transition-state theory on optB88-vdW//r2SCAN+rVV10 predicts that MoO2Cl2 adsorbed on a full inhibitor layer of bis(dimethylamino)dimethylsilane (bound by SiMe2(NMe2)2 + H* → SiC4H12N* + C2H7N; 1.7 per nm²), less one molecule per cell, on OH-terminated amorphous HfO<sub>2</sub> (6.7 OH nm⁻²) (supercell area of 1.19 nm²) (remark: not checked against measurements; one patch of a glass that a learned potential made; with estimated vibrations) has an Arrhenius activation energy E<sub>a</sub>,des for desorption of the intact molecule, T = 400 °C of 1.44 eV, a log10 of the rate coefficient for molecular desorption in s⁻¹ at 250 °C of 4.0, a log10 of the rate coefficient for molecular desorption in s⁻¹ at 400 °C of 7.1 and a log10 of the rate coefficient for molecular desorption in s⁻¹ at 550 °C of 9.1.